formula & symmetry & theory & calculated band gap E_g [eV] \\
\hline
Mg3TeO6 & R-3 & hybrid DFT (HSE06) & 5.22 \\